## HfO5Y2 (space group Cmcm), (001) in-plane biaxial strain of +2.4%
PBE0@PBE results
theoretical smallest valence-to-conduction band gap at the same k-point: 6.512 eV

## Co2GeNb2Si (space group P-4m2), -1.2% [001] uniaxial strain
MACE-MPA-0 (machine-learned potential) results
V/N: 15.5 Å^3/atom